Calculated properties

[r2SCAN+rVV10] cubic TiN(100)/delafossite CuCrO2(1-102) interface (remark: this method failed a lab check: work of separation): work of separation (WoS) = 2.17 J m⁻²
[r2SCAN+rVV10] rock-salt LiF(100)/tetragonal AgAuF4(100) interface: work of separation (WoS) = 0.439 J m⁻², minimum interfacial distance = 2.04 Å, interface dipole (ID) = -0.606 eV
[r2SCAN+rVV10] rhombohedral Ti5Al2C3(0001)/4H SiC(0001)A interface (remark: this method failed a lab check: work of separation): work of separation (WoS) = 5.28 J m⁻²
[r2SCAN+rVV10] CsCl-type HoHg(111)/hexagonal BeO(10-10) interface (remark: this method failed a lab check: work of separation): work of separation (WoS) = 1.76 J m⁻²
[r2SCAN+rVV10] fcc Cu(110)/bcc Cr(110) interface: work of separation (WoS) = 3.56 J m⁻², minimum interfacial distance = 2.39 Å, CPD = -0.284 eV
[r2SCAN+rVV10] P4/nmm LiOH(001) on R-3m BaSiF6(10-10): work of separation (WoS) = 0.251 J m⁻², minimum interfacial distance = 2.02 Å, interface dipole (ID) = -1.38 eV
[r2SCAN+rVV10] Im-3m Li(100) on Pm-3m LaMg(100): work of separation (WoS) = 1.08 J m⁻², minimum interfacial distance = 2.69 Å, CPD = -0.468 eV
[r2SCAN+rVV10] trigonal SnS2(0001)/hexagonal BN(0001) interface: work of separation (WoS) = 0.292 J m⁻², minimum interfacial distance = 3.39 Å, interface dipole (ID) = 0.190 eV
[r2SCAN+rVV10] orthorhombic Cu2CdGeS4(110)/orthorhombic RuAs2(010) interface: work of separation (WoS) = 0.763 J m⁻², minimum interfacial distance = 2.36 Å, interface dipole (ID) = -0.288 eV
[r2SCAN+rVV10] P42/nmc ZrO2(101) on C2221 Y3TaO7(110): work of separation (WoS) = 3.14 J m⁻², minimum interfacial distance = 2.01 Å, interface dipole (ID) = 0.411 eV
[r2SCAN+rVV10] hexagonal NbN(10-10)/cubic SrTe(100) interface (remark: this method failed a lab check: work of separation): work of separation (WoS) = 0.582 J m⁻²
[r2SCAN+rVV10] rhombohedral CuInO2(01-12)/cuprite Cu2O(111) interface: work of separation (WoS) = 1.29 J m⁻², minimum interfacial distance = 1.91 Å, interface dipole (ID) = -0.444 eV